According to r2SCAN, Na3Sc2PaS6 in #12 has a DOS(EF) of 0.43 per eV per atom.
According to r2SCAN, TiTa3Co2 in #42 has a DOS(EF) of 0.82 per eV per atom.